DFT results

InGaTe (No. 156); r2SCAN+rVV10; shear modulus 21 GPa; Young's modulus 53 GPa
LaThN<sub>2</sub> (No. 166); DFT-r2SCAN; shear modulus 80 GPa; Young's modulus 204 GPa